At the DFT-PBE level, monoclinic SnMoZr2Te8 [P2/m, monoclinic] shows a volume of 31.3 Å3/atom.